Computed values

Cr2Se2Te, sheet, bilayer, parallel stacking, Te above subsurface Se; r²SCAN+rVV10; maximum local spin moment 3.251 μB
cobalt(II) bromide, sheet, parallel-stacked bilayer with Br directly above non-interfacial Br; HSEsol; maximum local spin moment 2.634 μB
strontium manganite (P6_3/mmc, no. 194); DFT (r2SCAN); maximum local spin moment 2.800 μB [observed: SrMnO3 (cubic perovskite, Pm-3m): ordered moment 2.6 μB (for Mn)]
rhombohedral bismuth ferrite; hybrid DFT (HSE06) (remark: not the ground state); maximum local spin moment 4.256 μB [observed: ordered moment 3.8 μB (for Fe, approximate)]
VPO3, sheet, parallel-stacked bilayer with O directly above non-interfacial O; DFT (LDA) (remark: doubtful: the run may have ended in a false, metastable or unconverged electronic or spin state); maximum local spin moment 0.000 μB
YGdO3 (P3m1, no. 156); DFT-PBE; maximum local spin moment 6.879 μB
PtNiCo2Ge2Si2 (P4mm, no. 99), (2,2) superlattice; DFT-PBEsol; maximum local spin moment 0.359 μB
MnBi2Te4, sheet; PBE+rVV10L+U; maximum local spin moment 4.493 μB
nickel bromide, sheet, two monolayers in the same orientation, bromine above nickel; DFT (LDA); maximum local spin moment 1.338 μB
VCo2Sn (Fm-3m); DFT (LDA); maximum local spin moment 0.857 μB